Calculated properties

Sn(NMe2)4 adsorbed on hydroxylated monoclinic HfO2(-111), with 2.3 terminal OH, 2.3 bridging OH and 2.3 H2O per nm², coverage 0.76 per nm², reacted: SnC8H25N4 (with H from the surface, on Hf and O)
functional: RPBE-D3//r2SCAN+rVV10
remark: not checked against measurements; other products may be lower
reactive adsorption energy from the gas (negative if exothermic): -2.34 eV

HfI$_4$ adsorbate on a clean CoSi$_2$(111) substrate ending in a Si/Co/Si trilayer, coverage 0.91 per nm², reacted: split into HfI3 (on Co and Si) and I (on Co and Si), 1 Hf-I bond opened
functional: r2SCAN+rVV10
remark: not checked against measurements; other products may be lower
reactive adsorption energy from the gas (negative if exothermic): -2.88 eV

AlHMe2 adsorbed on bare α-Al2O3(0001), coverage 0.73 per nm², reacted: split into AlCH3 (on O), H (on Al) and CH3 (on Al), 1 Al-H and 1 Al-C bonds opened
functional: RPBE-D3//r2SCAN+rVV10
remark: not checked against measurements; counts from the monomer, though the vapour can be largely dimers
reactive adsorption energy from the gas (negative if exothermic): -4.01 eV

SiCl$_4$ adsorbed on bare C(100)-(2×1), symmetric-dimer reconstruction, coverage 0.99 per nm², reacted: split into SiCl3 (on C) and Cl (on C), 1 Si-Cl bond opened
functional: rev-vdW-DF2//r2SCAN+rVV10
remark: the same calculation in r2SCAN+rVV10 missed its lab check; other products may be lower
reactive adsorption energy from the gas (negative if exothermic): -1.93 eV

SiMe2(NMe2)2 adsorbed on bare θ-TaN(0001), ending in Ta, coverage 1.12 per nm², reacted: split into SiC4H12N (on Ta) and C2H6N (on Ta), 1 Si-N bond opened
functional: rev-vdW-DF2
remark: the same calculation in r2SCAN+rVV10 missed its lab check; the surface is metastable, as it has a lower form; other products may be lower
reactive adsorption energy from the gas (negative if exothermic): -2.92 eV

acetylacetone (enol) adsorbed on Si(100)-(2×1), with one OH and one H on each dimer, and every OH on the same side of the row, coverage 0.85 per nm², reacted: 1 of its O on 1 Si, 1 of its C on 1 Si, inserted into a surface bond, and in the surface 1 Si-Si bond opened
functional: ωB97M-V//r2SCAN+rVV10
remark: not checked against measurements; other products may be lower
reactive adsorption energy from the gas (negative if exothermic): -1.53 eV

Hf(NMe2)4 adsorbed on Si0.5Ge0.5(100)-(2×1), with one Cl on each dimer atom, coverage 0.82 per nm², reacted: HfC8H24N4Cl (with Cl from the surface, on Si)
functional: r2SCAN+rVV10
remark: not checked against measurements; one random arrangement of the alloy; other products may be lower
reactive adsorption energy from the gas (negative if exothermic): -1.11 eV

HF on clean hexagonal La$_2$O$_3$(0001), coverage 0.83 per nm², reacted: split into F (on La) and H (on O), 1 F-H bond opened
functional: rev-vdW-DF2//r2SCAN+rVV10
remark: not checked against measurements
reactive adsorption energy from the gas (negative if exothermic): -1.40 eV

SF$_6$ on the bare TiN(100) surface, coverage 0.86 per nm², reacted: split into SF2 (unbound) and 4 × F (on Ti), 4 S-F bonds opened
functional: r2SCAN+rVV10
remark: this method missed its lab check
reactive adsorption energy from the gas (negative if exothermic): -8.02 eV

GaMe3 adsorbed on Ru(0001), with a quarter layer of O in hcp hollows (2×2), coverage 0.99 per nm², reacted: split into GaCH3 (on Ru) and 2 × CH3 (on Ru), 2 Ga-C bonds opened
functional: rev-vdW-DF2
remark: not checked against measurements; other products may be lower
reactive adsorption energy from the gas (negative if exothermic): -2.21 eV

amorphous InGaZnO$_4$ bearing 6.9 OH per nm², with adsorbed HBr, coverage 0.86 per nm², reacted: split into Br (on Ga) and H (on O), 1 Br-H bond opened
functional: RPBE-D3//r2SCAN+rVV10
remark: not checked against measurements; one small patch, and a learned potential made the glass; the surface is metastable, as it has a lower form; other products may be lower
reactive adsorption energy from the gas (negative if exothermic): -2.09 eV

HfCp(NMe2)3 adsorbed on bare RuO2(110), coverage 0.85 per nm², reacted: its Hf on 3 O and 1 Ru, 2 of its N on 1 Ru, rearranged, and in the adsorbate 5 Hf-C bonds opened and 1 C-N bond formed
functional: r2SCAN+rVV10
remark: this method missed its lab check; the slab's magnetism is unchecked; the slab's magnetism is probably much exaggerated; other products may be lower
reactive adsorption energy from the gas (negative if exothermic): -4.91 eV

F$_2$ on hydroxylated monoclinic ZrO$_2$(-111) with 4.5 bridging OH per nm², coverage 0.75 per nm², reacted: split into 2 × F (on Zr), 1 F-F bond opened
functional: rev-vdW-DF2//r2SCAN+rVV10
remark: not checked against measurements
reactive adsorption energy from the gas (negative if exothermic): -4.14 eV

H$_2$O/β-Si$_3$N$_4$(0001) adsorption system, bare surface, coverage 0.67 per nm², reacted: split into OH (on Si) and H (on N), 1 O-H bond opened
functional: RPBE-D3//r2SCAN+rVV10
remark: not checked against measurements; the surface is metastable, as it has a lower form; other products may be lower
reactive adsorption energy from the gas (negative if exothermic): -3.62 eV

SiH(NMe2)3 adsorbed on bare anatase TiO2(101), coverage 0.86 per nm², reacted: its Si on 1 O, rearranged, and in the adsorbate 1 Si-H bond opened and 1 N-H bond formed
functional: rev-vdW-DF2//r2SCAN+rVV10
remark: not checked against measurements; electrons probably enter the slab's conduction band, so it's sensitive to the cell and method; other products may be lower
reactive adsorption energy from the gas (negative if exothermic): -1.78 eV

HF adsorbed on bare 4H-SiC(11-20), coverage 0.93 per nm², reacted: split into F (on Si) and H (on C), 1 F-H bond opened
functional: ωB97M-V//r2SCAN+rVV10
remark: the same calculation in r2SCAN+rVV10 missed its lab check
reactive adsorption energy from the gas (negative if exothermic): -3.90 eV